When GaTiO3 (R3c, #161) is calculated with PBE, the near-Fermi-level density of states (DOS, window half-width ≈ 0.4 eV) is 0.520 states/eV per atom, the spin polarization ratio near the Fermi energy is 95.64 % and the maximum local spin moment is 1.092 μB.